DFT results

bare Si(100), with buckled dimers (p(2×2)), reaction SiCl4 → SiCl3* + Cl* (dissociative adsorption), 1.18 nm² cell by transition-state theory on RPBE//r2SCAN+rVV10 (remark: r2SCAN+rVV10 missed its lab check on barriers) => log10 of the rate of crossing the barrier in s⁻¹ (from the gas at 1 Torr, per free site, 100 °C) -9.1, log10 of the rate of crossing the barrier in s⁻¹ (from the gas at 1 Torr, per free site, 200 °C) -6.9, log10 of the rate of crossing the barrier in s⁻¹ (from the gas at 1 Torr, per free site, 300 °C) -5.4, log10 of the rate of crossing the barrier in s⁻¹ (from the gas at 1 Torr, per free site, 400 °C) -4.3
amorphous SiO2 with an OH coverage of 4.1 nm⁻², etch step (*O)Si(OH)3 + H2O(g) → *OH + Si(OH)4(g) (H2O breaking the last Si-O back bond; once the site has reacted with 1 H2O), at a site where one Si atom starts bonded to O at 1.61, O at 1.62, O at 1.63, O at 1.64 Å, 1.45 nm² cell by transition-state theory on HSE06-D3(BJ)//r2SCAN+rVV10 (remark: r2SCAN+rVV10 missed its lab check on barriers; a higher saddle may lie on the way; one patch of a glass that a learned potential made; one site of one small amorphous model; the surface is metastable, as it has a lower form) => log10 of the rate of crossing the barrier in s⁻¹ (from the gas at 1 Torr, per free site, 250 °C) -7.4, log10 of the rate of crossing the barrier in s⁻¹ (from the gas at 1 Torr, per free site, 600 °C) -3.6, log10 of the rate constant of crossing the barrier in s⁻¹ (from the adsorbed state, 25 °C) -14.7, log10 of the rate constant of crossing the barrier in s⁻¹ (from the adsorbed state, 250 °C) -3.0, log10 of the rate constant of crossing the barrier in s⁻¹ (from the adsorbed state, 600 °C) 3.2